First-principles data

lead ruthenium oxide (PbRu₃O₈) (#65), -0.5% biaxial strain parallel to (001)
functional: GFN1-xTB (tight binding)
energy relative to the unstrained structure: 0.072 meV/atom
mean biaxial stress (tension positive): -0.640 GPa

gallium aluminum arsenide (GaAlAs₂) (#156), -1.5% biaxial strain parallel to (0001)
functional: GFN1-xTB (tight binding)
energy relative to the unstrained structure: 4.456 meV/atom
mean biaxial stress (tension positive): -2.135 GPa

Al2PSb (R3m), -0.5% biaxial strain in the (10-10) plane
functional: PET-OMAD-S (machine-learned potential)
energy relative to the unstrained structure: 0.447 meV/atom
mean biaxial stress (tension positive): -0.589 GPa

GeSi₆Sn (#6), +0.75% [010] uniaxial strain
functional: DFT (PBEsol)
energy relative to the unstrained structure: 0.518 meV/atom
uniaxial stress (+ tensile, − compressive): 1.016 GPa